BiAg₃S₃ (space group R3c, #161) by r2SCAN shifted to the HSE06 gap -> refractive index at 589 nm (across c) 3.29, refractive index at 589 nm (along c) 3.18
FeTlRbCl₄ (space group P1̄, #2) by r2SCAN+U+rVV10 shifted to the HSE06 gap -> refractive index at 589 nm (at 13° from b) 1.81, refractive index at 589 nm (at 31° from a) 1.83, refractive index at 589 nm (at 8° from c) 1.85
KHSiO₃ (space group Cmce, #64) by r2SCAN shifted to the HSE06 gap -> refractive index at 589 nm (along a) 1.52, refractive index at 589 nm (along b) 1.57, refractive index at 589 nm (along c) 1.52; vs measured: KHSiO3 (phase not stated): refractive index 1.5 (at 589 nm, middle principal value)
C2H6O6Zn (space group P21/c) by r2SCAN+rVV10 shifted to the HSE06 gap -> refractive index at 589 nm (at 43° from c) 1.53, refractive index at 589 nm (along b) 1.54, refractive index at 589 nm (at 34° from a) 1.61
C10H15CaNO9P2 (space group P-1) by r2SCAN+rVV10 shifted to the HSE06 gap -> refractive index at 589 nm (at 23° from b) 1.56, refractive index at 589 nm (at 33° from a) 1.71, refractive index at 589 nm (at 34° from c) 1.78
Bi₂YO₄At (space group P4/mmm, #123) by r2SCAN shifted to the HSE06 gap+SOC -> refractive index at 589 nm (across c) 2.81, refractive index at 589 nm (along c) 2.86
Zn₂Sr₂As₃ (space group C2/m, #12) by r2SCAN shifted to the HSE06 gap -> refractive index at 589 nm (at 60° from a) 3.27, refractive index at 589 nm (at 24° from c) 3.58, refractive index at 589 nm (along b) 3.71
Pt₄Ti₂ZrSb₄ (space group I4̄2m, #121) by r2SCAN shifted to the HSE06 gap -> refractive index at 589 nm (across c) 5.36, refractive index at 589 nm (along c) 5.29
MoCaNaF₆ (space group P3̄1c, #163) by r2SCAN+U shifted to the HSE06 gap -> refractive index at 589 nm (across c) 1.54, refractive index at 589 nm (along c) 1.49
B6O (space group Cmcm) by r2SCAN shifted to the HSE06 gap -> refractive index at 589 nm (along a) 2.39, refractive index at 589 nm (along b) 2.49, refractive index at 589 nm (along c) 2.41
Na3Al2As3 (space group Cmcm) by r2SCAN shifted to the HSE06 gap -> refractive index at 589 nm (along a) 3.12, refractive index at 589 nm (along b) 2.94, refractive index at 589 nm (along c) 3.31
α-yttrium disilicate by r2SCAN shifted to the HSE06 gap -> refractive index at 589 nm (at 34° from c) 1.77, refractive index at 589 nm (at 18° from b) 1.78, refractive index at 589 nm (at 37° from a) 1.80
cadmium iodide (space group R3̄m, #166) by r2SCAN shifted to the HSE06 gap+SOC -> refractive index at 589 nm (across c) 2.36, refractive index at 589 nm (along c) 2.33; vs measured: CdI2 (phase not stated): refractive index 2.7 (at 600 nm)
NbS₂Br₂ (space group P1̄, #2) by r2SCAN+rVV10 shifted to the HSE06 gap -> refractive index at 589 nm (nearly perpendicular to the ab plane) 2.47, refractive index at 589 nm (at 58° from b) 2.64, refractive index at 589 nm (at 28° from a) 2.76
Mg₄Sb₂O (space group I4/mmm, #139) by r2SCAN shifted to the HSE06 gap -> refractive index at 589 nm (across c) 3.80, refractive index at 589 nm (along c) 4.17
NaMgUCl6 (space group P-31c) by r2SCAN+U shifted to the HSE06 gap -> refractive index at 589 nm (across c) 1.78, refractive index at 589 nm (along c) 1.74
BaLiB₃S₆ (space group Cc, #9) by r2SCAN shifted to the HSE06 gap -> refractive index at 589 nm (at 14° from c) 1.85, refractive index at 589 nm (along b) 2.26, refractive index at 589 nm (at 14° from a) 2.26
CaYbH2Cl2 (space group P4mm) by r2SCAN shifted to the HSE06 gap -> refractive index at 589 nm (across c) 2.06, refractive index at 589 nm (along c) 2.00
Bi₂BaO₆ (space group Fddd, #70) by r2SCAN shifted to the HSE06 gap -> refractive index at 589 nm (along a) 2.12, refractive index at 589 nm (along b) 2.09, refractive index at 589 nm (along c) 2.11
C15H12N4O (space group P-1) by r2SCAN+rVV10 shifted to the HSE06 gap -> refractive index at 589 nm (at 22° from a) 1.60, refractive index at 589 nm (at 9° from c) 2.05, refractive index at 589 nm (at 21° from b) 2.21
C₁₁H₁₁N₉O₃ (space group P1̄, #2) by r2SCAN+rVV10 shifted to the HSE06 gap -> refractive index at 589 nm (at 40° from a) 1.51, refractive index at 589 nm (at 50° from b) 2.00, refractive index at 589 nm (at 45° from c) 2.14
ScOsH5 (space group Cmcm) by r2SCAN shifted to the HSE06 gap -> refractive index at 589 nm (along a) 3.21, refractive index at 589 nm (along b) 3.21, refractive index at 589 nm (along c) 3.95
beryllium diphosphide (space group C2/c, #15) by r2SCAN shifted to the HSE06 gap -> refractive index at 589 nm (at 39° from c) 3.20, refractive index at 589 nm (along b) 3.23, refractive index at 589 nm (at 20° from a) 3.24
PuHBr₂ (space group P6₃/mmc, #194) by r2SCAN+rVV10 shifted to the HSE06 gap -> refractive index at 589 nm (across c) 2.10, refractive index at 589 nm (along c) 2.01
anhydrite (calcium sulfate) (space group Cmcm, #63) by r2SCAN shifted to the HSE06 gap -> refractive index at 589 nm (along a) 1.62, refractive index at 589 nm (along b) 1.66, refractive index at 589 nm (along c) 1.62; vs measured: refractive index 1.575 (anhydrite, at 589 nm, single value), refractive index 1.575 (anhydrite)
Ti₂CrBa₃O₉ (space group C2/m, #12) by r2SCAN+U shifted to the HSE06 gap -> refractive index at 589 nm (at 35° from a) 2.37, refractive index at 589 nm (at 35° from c) 2.62, refractive index at 589 nm (along b) 2.69
Cr₃MnNa₃Se₈ (space group R3̄m, #166) by r2SCAN shifted to the HSE06 gap -> refractive index at 589 nm (across c) 3.60, refractive index at 589 nm (along c) 3.02
NiTl₂Cl₅ (space group P4/mmm, #123) by r2SCAN+U+rVV10 shifted to the HSE06 gap -> refractive index at 589 nm (across c) 2.28, refractive index at 589 nm (along c) 2.18
SrZnNiP₂O₈ (space group P1̄, #2) by r2SCAN+U shifted to the HSE06 gap -> refractive index at 589 nm (at 18° from b) 1.70, refractive index at 589 nm (at 16° from c) 1.72, refractive index at 589 nm (at 33° from a) 1.73
Bi₂Mo₂O₁₃Te₂ (space group P1̄, #2) by r2SCAN shifted to the HSE06 gap -> refractive index at 589 nm (at 41° from b) 2.36, refractive index at 589 nm (at 49° from a) 2.40, refractive index at 589 nm (at 41° from c) 2.45
Na₂CaP₂S₆·8H₂O (space group C2/c, #15) by r2SCAN+rVV10 shifted to the HSE06 gap -> refractive index at 589 nm (at 31° from c) 1.88, refractive index at 589 nm (at 57° from a) 1.92, refractive index at 589 nm (along b) 1.92
FeSrTeO₆ (space group C2, #5) by r2SCAN+U shifted to the HSE06 gap -> refractive index at 589 nm (at 9° from a) 1.08, refractive index at 589 nm (nearly perpendicular to the ab plane) 1.99, refractive index at 589 nm (along b) 2.93